First-principles data

Crystal; Space group; System; Theory; Remark; Result
rhombohedral In3GaGe4O14; R-3m; -; MACE-MPA-0 (machine-learned potential); -; softest optical mode frequency at q = 0 (negative if unstable) -153.8 1/cm
hexagonal Ti4SnSiN2; P-6m2; -; BEEF-vdW; -; enthalpy of formation -1.1 eV/atom
WNi5Al4; P4/mmm; -; v2-sregTM; -; density of electronic states g(E) within roughly 0.2 eV on either side of the Fermi level 0.602 states/eV per atom
cubic intermetallic Co2CuSn; Fm-3m; -; LDA; -; mean atomic volume 12 Å³/atom
monoclinic strontium hafnium platinum oxide Sr2HfPtO6; C2/m; -; r2SCAN; doubtful; average electron effective mass 0.48 m_e
tetragonal CoIrNi4Zn2C2; I4/mmm; -; SCAN; -; density of electronic states g(E) within roughly 0.2 eV on either side of the Fermi level 0.576 states/eV per atom
monoclinic MgGeO3; P21/m; +3% strain applied along the [010] axis; r2SCAN; -; directionally averaged hole effective mass (harmonic mean) 3.113 m_e
rhombohedral gadolinium silver sulfide GdAgS2; R-3m; -; r2SCAN; -; bulk elastic modulus 70 GPa
W3N; P6322; -; vdW-DF-cx; -; calculated band gap 0.0 eV
monoclinic intermetallic Ag7Al3; C2/m; shear strain of +0.75% between the [001] and [010] directions; PBEsol; -; "strain energy 0.176 meV atom⁻¹; shear stress τ 0.467 GPa"
triclinic AlAsSSe3; P1; -; QSGW; -; calculated band gap 2.9 eV
monoclinic Sr3RhC3P2N; Pm; -; PBEsol; -; elastic Debye temperature θD 253.1 K
rhombohedral strontium tin iodide Sr2SnI6; R-3m; -; r²SCAN+D3(BJ); -; enthalpy of formation -1.7 eV/atom
rhombohedral tantalum tungsten boride Ta2WB6; R-3m; +2% strain along [11-20], no Poisson relaxation; r2SCAN; -; "density of electronic states g(E) within roughly 0.2 eV on either side of the Fermi level 0.357 states/eV per atom; strain energy 6.642 meV atom⁻¹; longitudinal stress in uniaxial tension (+) or compression (−) 11.63 GPa"
Pb4HgSTe4; I4mm; -; HISS; -; calculated band gap 0.0 eV
Al5BN5P; Cm; on the lattice of Ga5BN5P; r2SCAN; doubtful: the result may have an error that comes from the set-up or the analysis; mean first-shell distance at the Al site 1.982 Å